Simulation summary

otherwise clean Si0.25Ge0.75(001) in its 2×1 reconstruction, reaction H* + H* → H2(g) (recombinative desorption) at the two atoms of one dimer (Si-H and Si-H), in-plane supercell area 2.51 nm²
functional: r2SCAN+rVV10
remark: one random arrangement of the alloy
transition-state interatomic distance of the H–H bond made in the reaction: 0.99 Å
transition-state interatomic distance of the Si–H bond broken in the reaction, smaller of two values: 1.66 Å
transition-state interatomic distance of the Si–H bond broken in the reaction, larger of two values: 2.02 Å
minimum possible magnitude of the imaginary frequency at the saddle point: 886 cm^-1

elementary step SiClOCH(CH3)2* → CH3CH(CH3)O* + SiCl* over the Si termination of C49-TiSi2(021) indexed with a < c < b
functional: r2SCAN+rVV10//rev-vdW-DF2
remark: the same calculation in rev-vdW-DF2 missed its lab check
transition-state energy relative to the adsorbed reactant: 0.47 eV

(111)-oriented silicon with its outermost atoms capped 1:1 by CH3, O atom (bonded to 2 Si of the surface) of reacted H2O2 (split into H2O (with no bond to the surface) and O (on Si)), at a coverage of 0.87/nm²
functional: r2SCAN+rVV10
remark: other products may be lower
smallest r(O–Si) to a substrate atom: 1.63 Å
d_max(O–Si_surf): 1.65 Å
height h above the top non-H atom of the adsorbate-free slab: -1.6 Å

gaseous Mo(C2H4)(CO)4⁺, doublet, cation of: tetracarbonyl(ethylene)molybdenum
functional: ωB97X-D3(BJ)
min. Hirshfeld spin on one CO ligand: 0.00
highest Hirshfeld spin population among the CO ligands: 0.13

amorphous HfO2 with 6.7 OH per nm², reaction O-H* + Hf(OtBu)4 → O-Hf(OtBu)3* + tBuOH (Hf(OtBu)4 = tetrakis(tert-butoxo)hafnium) at a full inhibitor layer of bis(dimethylamino)dimethylsilane (bound by SiMe2(NMe2)2 + H* → SiC4H12N* + C2H7N; 1.7 per nm²), 1.19 nm² cell
functional: optB88-vdW//r2SCAN+rVV10
remark: not checked against measurements; a higher saddle may lie on the way; a surface atom is drawn up, over an unknown barrier; an unconfirmed saddle; crowded by its periodic images; one patch of a glass that a learned potential made
activation barrier from the adsorbed state: 1.63 eV

PdAl [P2_13], aluminum monovacancy (V(Al))
functional: PBEsol
remark: the same calculation in r2SCAN missed its lab check on diffusion in compounds
effective defect formation energy in the stoichiometric compound at 300 °C: 1.95 eV

Si0.5Ge0.5(100)-(2×1), with one H on each dimer atom, tricarbonyl(trimethylenemethane)ruthenium adsorbed, 1.22 nm² cell
functional: r2SCAN+rVV10
remark: not checked against measurements; one random arrangement of the alloy
molecular adsorption energy, E(surface + molecule) − E(surface) − E(molecule): -0.42 eV

the gas-phase dissociative electron attachment e⁻ + InMe2(CH2tBu) → InMe(CH2tBu) + CH3⁻
functional: B2GP-PLYP-D3(BJ)//ωB97X-D3(BJ)
remark: not checked against measurements
thermochemical reaction threshold ΔE(0 K): 2.68 eV

α-cristobalite SiO2(101) with 4.9 single silanols per nm², surface O atom (bonded to Si, and to Hf of the adsorbate; 0.3 Å below the adsorbate-free surface's top heavy atom) beside the adsorbed product of the step O-Hf(OMe)3* + H2S → O-Hf(OMe)2(SH)* + MeOH (earlier: Hf(OMe)4 monomer binds at O-H and loses OMe as MeOH), coverage 0.61 per nm²
functional: r2SCAN+rVV10
remark: the product may have lower forms
length of the O–Si bond: 1.60 Å
O–Hf bond length to the adsorbate: 1.95 Å

additional aluminum atom in the amorphous Zn2SiO4 matrix, charge state +1, averaged over cells
functional: DD-PBE0 on r2SCAN geometries
remark: not checked against measurements; a learned potential made the glass
activation barrier for moving 10 Å from the ground-state site: 4.03 eV

a-SiOₓ (x = 1.75, Si40O70 model), reaction Si-Si + H2O → Si-OH + H-Si of one molecule with one Si-Si bond, at one 2.35 Å bond picked for a low product and as typical, with the attacked Si bonded to 3 O and 1 Si, and the leaving Si to 3 O and 1 Si at angles of 102°, 103° and 132° to the bond
functional: r2SCAN+rVV10
remark: not checked against measurements; the glass is a bond-switching model
E(pre-reaction complex) − E(empty glass) − E(free molecule): -0.63 eV

reaction Ni(tmeda)Cl2* → Ni(CH3N(CH2)CH2CH2N(CH3)CH3)Cl2* + H* on Ni/Si-terminated NiSi(111) precovered with 2.6 Si per nm², 1.54 nm² cell, tmeda: tetramethylethylenediamine
functional: harmonic transition-state theory on optB88-vdW//rev-vdW-DF2
remark: the same calculation in rev-vdW-DF2 missed its lab check on clean surfaces' barriers; an adsorbed state may be short-lived; may be too fast, as any rise to the separated fragments isn't counted
log10 k_fwd (s⁻¹) at 200 °C: -6.0
log10 k_fwd (s⁻¹) at 300 °C: -2.5
log10 k_fwd (s⁻¹) at 400 °C: -0.1